With r2SCAN-D4//ωB97X-D3(BJ), we obtain for the gas-phase dissociative electron attachment e⁻ + SiMe2(OtBu) → SiMe2 + OtBu⁻ (remark: not checked against measurements) a thermodynamic threshold energy at 0 K of 2.21 eV. With rev-vdW-DF2//r2SCAN+rVV10, we obtain for the reaction Ge2H6(g) → GeH3* + GeH3* (dissociative adsorption; the two halves go to facing atoms of two dimer rows) at whichever two nearby dimer atoms give the lowest path (bare Si and bare Si) on clean Si(001)-2×1, strained by +3.0% in its plane (2.51 nm² cell) (remark: r2SCAN+rVV10 missed its lab check on barriers; the path was followed in a higher electronic state) an activation barrier from the adsorbed state of 0.56 eV, a ΔETS with reactants at infinite separation as reference of -0.12 eV, a reverse barrier of 1.99 eV and an overall energy barrier (largest rise from any state to a later one) of 0.56 eV. Calculations on V_O + H near the interface of a-Al2O3 on a-InGa3Zn2O8 (0.8 Å into the a-InGa3Zn2O8 from interface 2) with DFT (r2SCAN) (remark: one site in one model; a lower structure may be missing; the passivant doesn't stay bonded at the defect; includes a wider rearrangement of the stack; not checked against measurements) yield a reaction energy of passivation with H2 as the atomic reservoir, EF at midgap of amorphous InGa3Zn2O8 (negative if exothermic) of -1.51 eV. Calculations on a Cr atom occupying a Si lattice site in 4H-SiC (4H polytype, charge +1, spin 1/2, on the hexagonal site of Si, about C1 symmetry, nucleus: Cr with 4 C at 1.89 to 1.90 Å, part of the defect and with the most spin) with PBEsol on HSE06 geometries (remark: not checked against measurements) yield an eQV_zz/h at the ⁵³Cr nucleus of -16.4 MHz. With r2SCAN+rVV10, we obtain for MeOH adsorbed on β-Si3N4(0001) with 6.0 F and 6.0 NH per nm² (coverage 0.67 per nm², intact) a surface deformation energy of 0.06 eV, a molecular deformation energy on adsorption of 0.01 eV, an interaction term of the adsorption energy, with adsorbate and surface in their deformed geometries of -0.60 eV, a nonlocal dispersion component of E_ads of -0.17 eV, a ZPE change on adsorption of 0.05 eV and a highest adsorbate harmonic frequency of 3787 cm^-1. Calculations on gaseous BiH3 (name: bismuth trihydride) with binary-encounter-Bethe (BEB) theory on Hartree-Fock orbitals with an ωB97M-V threshold (remark: not checked against measurements) yield a total electron-impact ionization cross section Q_ion(10 eV) of 0.0368 Å², a total electron-impact ionization cross section Q_ion(12 eV) of 0.500 Å², a total electron-impact ionization cross section Q_ion(15 eV) of 1.86 Å², a total electron-impact ionization cross section Q_ion(20 eV) of 3.57 Å², a total electron-impact ionization cross section Q_ion(30 eV) of 5.44 Å² and a total electron-impact ionization cross section Q_ion(50 eV) of 6.34 Å². With r2SCAN with HSE06 band edges + a hydrogenic model with r2SCAN's band mass, we obtain for Hf on In's site in bixbyite In2O3 in Ia-3 (on the 24d site with 6 O neighbours at a mean 2.19 Å, in the growth that favours it most, with chemical potentials relative to the elements of -5.26 eV for Hf and -0.02 eV for In) (remark: not checked against measurements) a defect formation energy ΔHD,q (q = 0, EF = EV) of -0.26 eV. Calculations on the jump of one solute Cr atom into a neighboring Ta vacancy in cubic Ta in Im-3m (hop length 2.86 Å, hop vector (0.5, 0.5, 0.5) in units of the lattice vectors a, b, c) with DFT (r2SCAN) (remark: not checked against measurements) yield a migration energy Em of 0.83 eV. Calculations on a Na atom occupying a Ga lattice site in cubic GaAs (q = -2, without phonon-carrier scattering) with PBEsol (partly with r2SCAN force constants) + T-matrix and Boltzmann transport (remark: the same calculation in r2SCAN missed its lab check on dopants that give free carriers; the defect's scattering is probably a little low; rough, as an atom is too loosely held to be harmonic) yield a lattice thermal conductivity at 300 K for a defect concentration of 1 × 10¹⁷ cm⁻³ of 35.7 W m⁻¹ K⁻¹, a phonon heat conductivity for 1 × 10¹⁸ defects per cubic centimetre at 300 K of 34.3 W m⁻¹ K⁻¹, a κ_lat(300 K) at a defect concentration of 1×10¹⁹ cm⁻³ of 27.8 W m⁻¹ K⁻¹, a kph (300 K, defect conc. 1e20 cm⁻³) of 15.8 W m⁻¹ K⁻¹ and a κL at 300 K with 1 × 10²¹ defects/cm³ of 5.71 W m⁻¹ K⁻¹. With hybrid DFT (HSE06), we obtain for interstitial H near the interface of SiO2 on the polar faces of 4H-SiC (2.4 Å into the 4H-SiC from interface 2, the C face, (000-1), of 4H-SiC against SiO2, bonded to 1 C + 1 Si at charge +1, bonded to 1 C at charge -1) (remark: one site in one model; this method missed its lab check) a defect level (+1/0) above EV of 4H-SiC of 0.36 eV, a +1/0 charge-transition level with respect to the 4H-SiC CBM, positive below it of 2.77 eV, an ε(+1/0) − E_VBM, a-SiO2 of 2.74 eV, a depth of the (+1/0) defect level below the conduction band edge of amorphous SiO2 of 4.73 eV, a defect level (0/-1) above EV of 4H-SiC of 2.08 eV and a 0/-1 charge-transition level with respect to the 4H-SiC CBM, positive below it of 1.06 eV. With PBE0-D3(BJ)//ωB97X-D3(BJ), we obtain for gaseous NbCl5(CO) (name: carbonylpentachloroniobium) (remark: not checked against measurements) a vertical ionization energy of 10.45 eV, an adiabatic ionization energy of 9.86 eV, a vertical electron affinity of 2.78 eV, an adiabatic electron affinity of 3.28 eV and a vertical electron detachment energy of the anion of 3.60 eV. With one-shot HSE06 on r2SCAN+rVV10 orbitals and geometries, we obtain for an isolated slab with 8 metal-atom layers built from bulk ferroelectric Pca21 HfO2 in the (101) orientation (c as the polar axis, 3 O removed from each side per 36 Å² cell, 2 F added for every O removed) (remark: not checked against measurements; it may have no barrier to the lower form; only metastable; the k-mesh can miss a band edge) an electron affinity χ of the positively poled surface, referenced to the bulk conduction band minimum of 3.48 eV and an E_vac − E_CBM(bulk) at the negative polar face of 5.07 eV.